Simulation summary

Q: What does DD-PBE0 on HSE06 geometries give for V_Al-V_N in wurtzite AlN (charge +3, spin 3/2, about Cs symmetry, nucleus: Al with 4 N at 1.87 to 1.88 Å, 1.88 Å from the atom with the most spin) (remark: a state with opposed spins is lower; the ground state is unsure; the isotropic part lacks core polarization)?
A: The isotropic hyperfine parameter a for ²⁷Al is -10.4 MHz and the b(²⁷Al) = (A_∥ − A_iso)/2 is 0.43 MHz.

Task: estimate the r2SCAN+rVV10//rev-vdW-DF2 result for an adlayer of CH3O on Mo/Si-terminated tetragonal MoSi2(110) (1.25 nm² cell) (remark: not checked against measurements; the surface itself rearranges).
Answer: E_f/adsorbate (mean) at 9.6 per nm², gas references CH₄, H₂O and H₂ 0.60 eV

Q: What does transition-state theory on r2SCAN+rVV10 give for the reaction P=O + H2O → P(OH)-OH of one molecule with one P=O bond in amorphous phosphosilicate with a 1:8 phosphorus-to-silicon atom ratio (represented by Si₃₂P₄O₇₄) (at one 1.46 Å bond picked as typical, with the attacked P bonded to 4 O, and the double bond's O to 1 P) (remark: not checked against measurements; the glass is a bond-switching model; may be several orders of magnitude too high; no tunnelling or back reaction)?
A: The base-10 logarithm of the unimolecular rate constant in s⁻¹ for reaction of the pre-reactive complex at 25 °C is -13.8 and the common logarithm of the rate per bond in s⁻¹ at sorption equilibrium with 1 bar of gas at 25 °C is -13.8.

Q: What does rev-vdW-DF2//r2SCAN+rVV10 give for the reaction Sc* + 3 F* + CO(g) → Sc vacancy + ScF3(CO)(g) at a top Sc atom (originally bonded to 5 F) on ScF₃(100) at its fivefold site (surface unit cell of 1.62 nm²) (remark: not checked against measurements; the vacancy's form may be peculiar to r2SCAN+rVV10)?
A: The overall reaction energy per removed atom is 4.46 eV.

Q: What does r2SCAN+rVV10 give for the reaction N2H4 → NHNH2* + H* (dissociative adsorption) on bare Ru(0001) facet (surface cell area 1.01 nm²)?
A: The Bader partial charge of the reacting ruthenium atom at the transition state is 0.19 e, the Bader partial charge of the reacting nitrogen atom at the transition state is -0.71 e and the Bader partial charge of the reacting hydrogen atom at the transition state is 0.06 e.

Task: estimate the optB88-vdW//rev-vdW-DF2 result for CH4 adsorbed on Ni(111) (remark: the same calculation in rev-vdW-DF2 missed its lab check).
Answer: E_ad (negative = bound) -0.17 eV

Task: estimate the LAK on r2SCAN geometries result for an In atom (neighbours O at 2.12, 2.18, 2.21, 2.25, 2.33 and 2.48 Å; nearest metal Zn at 3.14 Å; 4.6 Å from the defect) at an O vacancy (charge +1; the missing O was bonded to 3 In and 1 Zn; nearest metals In at 2.1 Å, In at 2.3 Å, In at 2.4 Å, Zn at 2.4 Å and Zn at 3.0 Å) in a-InGaZnO₄ (remark: not checked against measurements; a learned potential made the glass; it may ionize in a larger cell; the isotropic part lacks core polarization; this form is never the stable one in HSE06).
Answer: A_iso(¹¹⁵In) 230 MHz, ¹¹⁵In HFCC (smallest-magnitude principal component) 226 MHz, A_mid(¹¹⁵In) (hyperfine principal value of intermediate magnitude) 226 MHz and ¹¹⁵In hyperfine coupling tensor principal component (largest in magnitude) 239 MHz

Task: estimate the B2GP-PLYP-D3(BJ)//ωB97X-D3(BJ) result for gaseous Sb(vinyl)Cl2 (name: dichloro(vinyl)antimony) (remark: not checked against measurements).
Answer: vertical IP 9.68 eV, IE_ad 9.25 eV, vertical EA 0.12 eV, AEA 1.71 eV and VDE of the anion 3.20 eV

Task: estimate the r2SCAN meta-GGA result for Al_Hf-Sn_Hf in baddeleyite-type HfO₂ (charge -1, atom: O with 1 Al at 1.92 Å, 1 Sn at 2.07 Å and 1 Hf at 2.14 Å, 1.9 Å from the defect).
Answer: ground-state q_Bader(O) -1.40 e and Δq_Bader(O) relative to the pristine bulk -0.11 e

Q: What does RPBE//r2SCAN+rVV10 give for the reaction F(g) → F(surface) on Mo(110), with half a layer of O in threefold hollows (2×1), after adsorbing 21.5 F per nm² (1.12 nm² cell) (remark: r2SCAN+rVV10 missed its lab check; a rebuilt layer, which a real surface needn't reach)?
A: The mean energy of reaction for building up this coverage from zero is -3.99 eV.

Q: What does r2SCAN + Boltzmann transport with a constant mean free path give for ReGa₃ (P4₂/mnm) (r2SCAN-optimized geometry) (remark: this method missed its lab check; the bands' parts of the mean Hall coefficient nearly cancel, so unequal scattering could change even its sign)?
A: The 1/(e·abs(mean R_H)) at 295 K is 1.88 ×10²² cm⁻³ and the 295 K Hall mobility per nm of MFP is 1.05 cm² V⁻¹ s⁻¹.

Task: estimate the ωB97M-V//ωB97X-D3(BJ) result for the gas-phase dissociative electron attachment e⁻ + TiCl(OMe)2 → Ti(OMe)2 + Cl⁻ (remark: not checked against measurements).
Answer: E_th (thermochemical, 0 K) 1.31 eV

Task: estimate the ωB97M-V//ωB97X-D3(BJ) result for the gas-phase dissociative ionization e⁻ + RhCp(CO)(SMe2) → RhCp(CO) + Me2S⁺ + 2 e⁻ (remark: not checked against measurements; a ground state's spin is unsure).
Answer: E_th (thermochemical, 0 K) 10.23 eV

Q: What does LAK on r2SCAN geometries give for an H atom (neighbours In at 1.85 Å (which has 4 O), In at 1.88 Å (4 O); nearest O at 2.57 and 2.59 Å) at an O vacancy holding two H (charge +1; as two H on metals; the missing O was bonded to 3 In and 1 Zn; nearest metals In at 2.2 Å, In at 2.2 Å, In at 2.5 Å, Zn at 2.6 Å and In at 3.3 Å) in non-crystalline In-Zn oxide of metal composition In:Zn = 2:1 (remark: a learned potential made the glass; the structure isn't a minimum in HSE06; this form is never the stable one in HSE06)?
A: The spin-up minus spin-down s-electron count in the atomic PAW sphere is 0.012 electrons.

Task: estimate the ωB97M-V//r2SCAN+rVV10 result for AlEt3 adsorbed on bare Cu2O(111) (coverage 0.81 per nm², reacted: split into AlC4H10 (on Cu and O) and C2H5O (with O from the surface, unbound), 1 Al-C bond opened) (remark: not checked against measurements; counts from the monomer, though the vapour can be largely dimers; the surface is metastable, as it has a lower form; other products may be lower).
Answer: reactive chemisorption energy, gas-phase reference (negative = exothermic) -4.39 eV

Task: estimate the scalar-relativistic ωB97M-V result for an isolated pair of neutral P and W atoms (lowest electronic state found, classical scattering by the repulsive part of the potential, by centre-of-mass energy) (remark: not checked against measurements).
Answer: σ_m at 100 eV 3.98 Å², σ_m at 300 eV 2.47 Å², σ_m at 1000 eV 1.29 Å² and σ_m at 3000 eV 0.661 Å²

Q: What does harmonic transition-state theory on optB88-vdW//rev-vdW-DF2 give for cleavage of SiH₃SiH₂SiH₂* into SiH₃SiH₂* and SiH₂* on IrSi(011) terminated by Si (axis convention b < a < c) (remark: the same calculation in rev-vdW-DF2 missed its lab check on barriers; an adsorbate has partly split; a lower path, on which other bonds change too, may exist)?
A: The log10 k_fwd (s⁻¹) at 200 °C is 6.5, the log10 k_fwd (s⁻¹) at 300 °C is 7.7, the log10 k_fwd (s⁻¹) at 400 °C is 8.6 and the log₁₀(k_−1/s⁻¹), reverse step, per site with θ = 1 for each reacting adsorbate, T = 300 °C is -0.7.

Q: What does HSE06 on r2SCAN+rVV10 geometries give for wurtzite GaN alloyed with Sc at 58.3% of the cation sites (zero stress, one Sc₂₈Ga₂₀N₄₈ special quasirandom structure (SQS)) (remark: this method missed its lab check)?
A: The theoretical energy band gap (counting any defect levels) is 3.5 eV.

Task: estimate the HSE06 hybrid DFT result for O vacancy near the amorphous HfO₂/amorphous InGaZnO₄ interface (interface 1, depth 1.4 Å into a-InGaZnO₄, CN(Ga) = 1, CN(Zn) = 2, Fermi energy at the a-InGaZnO₄ VBM, molecular O₂ as reference) (remark: one site in one model; includes a wider rearrangement of the stack; not converged with the cell's size; a lower structure may be missing; not checked against measurements).
Answer: formation energy, charge state +2 -4.36 eV

Q: What does PBE0-D3(BJ)//ωB97X-D3(BJ) give for gaseous HfCl3(OCH2CF3) (name: trichloro(2,2,2-trifluoroethoxo)hafnium) (remark: not checked against measurements)?
A: The vertical IP is 11.12 eV, the IE_ad (rearranged cation structure) is 10.56 eV, the vertical EA is 0.19 eV, the AEA is 0.91 eV and the VDE of the anion is 2.46 eV.

Task: estimate the ωB97M-V/C-PCM//B3LYP-D4 result for the aqueous cleavage of the Si-Si bond of SiF3-SiH3 (a cluster model of silicon) by HF2⁻ (3 further explicit waters, etchant at 1 mol/L, associative path) (remark: this method missed its lab check).
Answer: ΔG‡ at 25 °C (maximum rise in G from the reactants or any prior minimum) 64.1 kJ mol⁻¹ and decadic logarithm of the Eyring–Polanyi rate per bond in s⁻¹ at 25 °C with etchant at 1 mol dm⁻³ 1.6

Task: estimate the r2SCAN with semicore states result for an O atom (bonded to 2 In, 1 Ga and 1 Zn at 1.95 to 2.32 Å) in amorphous InGaZnO_x (In/Ga/Zn molar ratio 5/1/3) (defect-free, melt-quenched sample 1) (remark: such values missed their lab check; a learned potential made the glass).
Answer: C_Q(¹⁷O) 1.34 MHz

Task: estimate the optB86b-vdW result for a 3-layer stack of InSe in AbbA BccB AbbA stacking (sites lettered from the bottom, anions in capitals) (remark: not checked against measurements).
Answer: average electrostatic potential at the atoms of layer 2 relative to those of layer 1 (layers numbered from the bottom) 6.7 mV and average electrostatic potential at the atoms of layer 3 relative to those of layer 2 (layers numbered from the bottom) -6.7 mV

Q: What does HISS give for interstitial hydrogen near the interface between SiO₂ and Si(110) (2.2 Å into the Si from interface 1, bonded to 2 Si at charge +1, bonded to 1 Si at charge -1) (remark: one site in one model; shallow levels aren't counted)?
A: The most stable defect charge state with the Fermi energy at the top of the silicon valence band is 1 e and the defect charge state with the Fermi level at the Si conduction band edge is -1 e.